Simulation summary

Task: estimate the r2SCAN on r2SCAN+rVV10 geometries result for a surface Hf atom (bonded to 6 O, and to O of the adsorbate; 3.2 Å below the adsorbate-free surface's top heavy atom) beside intact adsorbed acetic acid on a-HfO2 functionalized with OH at 6.7 groups/nm² (surface coverage 0.84 nm⁻²) (remark: one small patch, and a learned potential made the glass).
Answer: Bader effective charge of hafnium in the ground state 2.65 e and Bader charge on Hf in the core-hole state, including the charge of the hole 2.79 e